Simulation summary

r²SCAN run on Ti [P63/mmc], interstitial H, another low site, H next to 4 Ti, 1.76 Å from the nearest ideal Ti site (remark: rough, from a coarse k-mesh) finished: Ω_rel = 3.7 Å3
HSE06 run on zinc blende Si₀.₅Ge₀.₅, Cuᵢ defect, an ordered alloy, in its lowest form at each charge (remark: not checked against measurements) finished: relaxation volume in charge state +1 with the Fermi level at the valence band maximum = 7.8 Å3, charge-state +1 relaxation volume, Fermi level pinned to the conduction band edge = 5.0 Å3, dΔE_f/dε for (001) in-plane biaxial strain (positive in tension), q = +1, ε_F = 0 at the VBM = -54 meV/%, strain derivative of the defect formation energy under uniaxial tension along [110], charge state +1, Fermi level at the VBM = -26 meV/%
r²SCAN run on Si, Al_Si–Al_Si pair, in its lowest form at each charge finished: V_rel (q = 0) = 11.7 Å3, formation energy sensitivity to equibiaxial tensile strain in the (001) plane for the defect with charge 0, ∂E_form/∂ε = -90 meV/%, strain sensitivity of the defect formation energy under [110] uniaxial tensile stress, signed minimum over orientations (q = 0) = -90 meV/%, rate of change of the formation energy with uniaxial-stress tensile strain along [110], q = 0, highest value over orientations = 6 meV/%
r²SCAN run on CuAl2 [I4/mcm], Ta on Al's site finished: relaxation volume in a 192-site supercell = 1.2 Å3, shortest defect–Al distance = 2.67 Å, displacement of the Ta defect atom from its site center = 0.23 Å, Bader charge of the Ta defect atom = 0.11 e
r²SCAN run on 4H-SiC [P63mc], B on Si's site next to a vacancy of Si, in the lowest form on its migration path (remark: a rival form or path lies close; the pair may not be bound; not checked against measurements) finished: relaxation volume in charge state -2 with the Fermi level at the valence band maximum = -3.4 Å3, charge-state -2 relaxation volume, Fermi level pinned to the conduction band edge = -4.1 Å3
HSE06 run on O₄SiZr [I4₁/amd], Vac_Si defect, in its lowest form at each charge (remark: not checked against measurements) finished: relaxation volume in charge state -4 with the Fermi level at the valence band maximum = 15.4 Å3, charge-state -4 relaxation volume, Fermi level pinned to the conduction band edge = -2.2 Å3, dΔE_f/dε for (001) in-plane biaxial strain (positive in tension), q = -4, ε_F = 0 at the VBM = -182 meV/%, strain derivative of the defect formation energy under uniaxial tension along [100], charge state -4, Fermi level at the VBM = -87 meV/%
r²SCAN run on AlCo [Pm3̄m], boron hopping between interstitial positions, at the highest saddle for diffusion in three dimensions, B next to 4 Co and 2 Al (remark: run without spin, though r2SCAN would give the crystal moments; rough, from a coarse k-mesh) finished: Ω_rel = 13.1 Å3
r²SCAN run on Si₂Ta [P6₂22], fluorine displaced off-center from the tantalum lattice site finished: relaxation volume in a 243-site supercell = 2.5 Å3, shortest defect–Si distance = 1.74 Å, displacement of the F defect atom from its site center = 1.20 Å, Bader charge of the F defect atom = -0.95 e
r²SCAN run on AlN₂Ti [I4₁/amd], one H atom captured by the Ti monovacancy, H next to 1 N, one Al atom moved from its own site to a site of Ti (remark: rough, from a coarse k-mesh) finished: Ω_rel = -2.6 Å3
DD-r²SCAN run on alpha-quartz SiO2 [P3221], Ir on Si's site, in its lowest form at each charge (remark: not checked against measurements) finished: V_rel (q = 0) = 35.8 Å3
r²SCAN run on AlMo₃ [Pm3̄n], one Cl atom captured by the Al monovacancy, Cl next to 11 Mo (remark: rough, from a coarse k-mesh) finished: Ω_rel = 2.4 Å3
PBEsol run on monoclinic HfO₂, Pdᵢ defect, in the lowest form on its migration path (remark: not checked against measurements) finished: relaxation volume in charge state +2 with the Fermi level at the valence band maximum = 10.4 Å3, charge-state +2 relaxation volume, Fermi level pinned to the conduction band edge = 13.4 Å3
HSE06 run on alpha-Al₂O₃, N_O–Vac_O pair, in the lowest form on its migration path (remark: a rival form or path lies close; not checked against measurements) finished: relaxation volume in charge state +1 with the Fermi level at the valence band maximum = 4.8 Å3, charge-state +1 relaxation volume, Fermi level pinned to the conduction band edge = 13.0 Å3
r²SCAN run on wurtzite ZnO [P63mc], P on O's site, in its lowest form at each charge (remark: not checked against measurements) finished: V_rel (q = 0) = 13.0 Å3, formation energy sensitivity to equibiaxial tensile strain in the (001) plane for the defect with charge 0, ∂E_form/∂ε = -105 meV/%, strain sensitivity of the defect formation energy under [100] uniaxial tensile stress, signed minimum over orientations (q = 0) = -47 meV/%, rate of change of the formation energy with uniaxial-stress tensile strain along [100], q = 0, highest value over orientations = -18 meV/%
HSEsol run on GaInO₄Zn [P2/m], Vac_In defect, with its cations ordered, in its lowest form at each charge (remark: a doubtful state; not checked against measurements) finished: V_rel (q = 0) = 6.1 Å3
r²SCAN run on diamond-cubic Ge [Fd-3m], Te on Ge's site next to a vacancy of Ge, in the lowest form on its migration path (remark: this method missed its lab check) finished: relaxation volume in charge state -2 with the Fermi level at the valence band maximum = -5.7 Å3, charge-state -2 relaxation volume, Fermi level pinned to the conduction band edge = -20.6 Å3
r²SCAN run on ordered Hf₀.₅Zr₀.₅O₂ [Pc], Vac_Zr–Hᵢ pair, an ordered alloy, in its lowest form at each charge (remark: not checked against measurements) finished: relaxation volume in charge state -3 with the Fermi level at the valence band maximum = 6.4 Å3, charge-state -3 relaxation volume, Fermi level pinned to the conduction band edge = 0.2 Å3, dΔE_f/dε for (001) in-plane biaxial strain (positive in tension), q = -3, ε_F = 0 at the VBM = -43 meV/%, strain derivative of the defect formation energy under uniaxial tension along [100], charge state -3, Fermi level at the VBM = 36 meV/%
HSE06 run on AlN, Moᵢ defect, in the lowest form on its migration path (remark: not checked against measurements) finished: relaxation volume in charge state +2 with the Fermi level at the valence band maximum = 15.1 Å3, charge-state +2 relaxation volume, Fermi level pinned to the conduction band edge = 29.1 Å3
RPBE run on Mo, Fe_Mo defect (remark: the same calculation in PBEsol missed its lab check) finished: Ω_rel = -3.1 Å3, strain derivative of the formation energy under tensile biaxial strain in the (110) plane = 53 meV/%, strain derivative of the defect formation energy under uniaxial tension along [100] = 24 meV/%
r²SCAN run on CsCl-type AlNi, Ta_Al defect (remark: not checked against measurements) finished: Ω_rel = 6.9 Å3, strain derivative of the formation energy under tensile biaxial strain in the (001) plane = -54 meV/%, strain derivative of the defect formation energy under uniaxial tension along [100] = -17 meV/%
r²SCAN run on C [Fd3̄m], Cu_C defect, in its lowest form at each charge finished: relaxation volume in charge state -2 with the Fermi level at the valence band maximum = 9.8 Å3, charge-state -2 relaxation volume, Fermi level pinned to the conduction band edge = 8.2 Å3, dΔE_f/dε for (001) in-plane biaxial strain (positive in tension), q = -2, ε_F = 0 at the VBM = -493 meV/%, rate of change of the formation energy with uniaxial-stress tensile strain along [110], q = -2, Fermi energy at the valence band edge, lowest value over orientations = -285 meV/%, formation energy change per unit tensile strain under [110] uniaxial stress, highest value over orientations, q = -2, E_F at the valence band maximum = -201 meV/%
r²SCAN run on NTi [Fm3̄m], iodine hopping between interstitial positions, at rest I takes a site of N and pushes that atom out, at the highest saddle for diffusion in three dimensions, I next to 3 N and 3 Ti, host N/Ti displaced off the lattice sites (remark: rough, from a coarse k-mesh) finished: Ω_rel = 38.3 Å3
DD-r²SCAN run on zinc-blende ZnS [F-43m], P on S's site, in its lowest form at each charge (remark: not checked against measurements) finished: V_rel (q = 0) = 3.3 Å3, formation energy sensitivity to equibiaxial tensile strain in the (001) plane for the defect with charge 0, ∂E_form/∂ε = -13 meV/%, strain sensitivity of the defect formation energy under [110] uniaxial tensile stress, signed minimum over orientations (q = 0) = -21 meV/%, rate of change of the formation energy with uniaxial-stress tensile strain along [110], q = 0, highest value over orientations = 7 meV/%
r²SCAN run on Ta [Im3̄m], Pd_Ta defect finished: relaxation volume in a 216-site supercell = -4.1 Å3, shortest defect–Ta distance = 2.87 Å, Bader charge of the Pd defect atom = -1.33 e
r²SCAN run on NiSi [Pnma], N migration by the interstitial mechanism, at the highest saddle for diffusion along [100], N next to 2 Si and 2 Ni (remark: rough, from a coarse k-mesh) finished: Ω_rel = 10.4 Å3
HSE06 run on cubic In₂O₃, Al_In–C_O pair, in its lowest form at each charge (remark: not checked against measurements) finished: relaxation volume in charge state +2 with the Fermi level at the valence band maximum = 10.2 Å3, charge-state +2 relaxation volume, Fermi level pinned to the conduction band edge = 22.0 Å3, min. slope of formation energy vs. (001) biaxial tensile strain across orientational variants of the defect, q = +2, E_F = VBM = -191 meV/%, upper bound over defect orientations of the formation energy change per unit tensile biaxial strain in the (001) plane, charge +2, Fermi level at VBM = 48 meV/%, rate of change of the formation energy with uniaxial-stress tensile strain along [110], q = +2, Fermi energy at the valence band edge, lowest value over orientations = -91 meV/%, formation energy change per unit tensile strain under [110] uniaxial stress, highest value over orientations, q = +2, E_F at the valence band maximum = 65 meV/%
r²SCAN run on Si₂W [I4/mmm], Oᵢ defect finished: relaxation volume in a 225-site supercell = 10.9 Å3, shortest defect–Si distance = 1.80 Å, Bader charge of the O defect atom = -1.68 e
r²SCAN run on Ni₃Si [Pm3̄m], Niᵢ defect (remark: a host atom left its site as it relaxed; another form has nearly the same energy) finished: relaxation volume in a 216-site supercell = 19.5 Å3, shortest defect–Ni distance = 2.03 Å, Bader charge of the Ni defect atom = -0.73 e
r²SCAN run on NiSi₂ [Fm3̄m], S_Si defect (remark: not checked against measurements) finished: Ω_rel = 4.2 Å3, strain derivative of the formation energy under tensile biaxial strain in the (001) plane = -26 meV/%, strain derivative of the defect formation energy under uniaxial tension along [100] = -8 meV/%
RPBE run on Ir, Cr_Ir–Vac_Ir pair, in the lowest form on its migration path (remark: a rival form or path lies close; the same calculation in PBEsol missed its lab check) finished: Ω_rel = -7.7 Å3
r²SCAN run on BN [F4̄3m], Hᵢ defect, in the lowest form on its migration path (remark: not checked against measurements) finished: relaxation volume in charge state +1 with the Fermi level at the valence band maximum = 4.3 Å3, charge-state +1 relaxation volume, Fermi level pinned to the conduction band edge = 4.8 Å3
r²SCAN run on AlRu [Pm3̄m], Arᵢ defect, most stable site, Ar next to 4 Al and 4 Ru (remark: rough, from a coarse k-mesh) finished: Ω_rel = 28.2 Å3